Simulation summary

ZrTa3Nb4N8 in P3m1 (at 9 GPa) was studied in PBE, where its DOS near E_F (about ±0.4 eV) equals 0.229 states/eV per atom. WMo5N6 in C2/m was studied in r2SCAN, where its DOS near E_F (about ±0.4 eV) equals 0.454 states/eV per atom. Within PBEsol, PtPb4 in Ccce (on the lattice of PtSn4) (remark: doubtful) is found to have a DOS near E_F (about ±0.4 eV) of 0.362 states/eV per atom. Within PBE+D3(BJ), TiMoS2Se2 in P3m1 is found to have a DOS near E_F (about ±0.4 eV) of 0.262 states/eV per atom.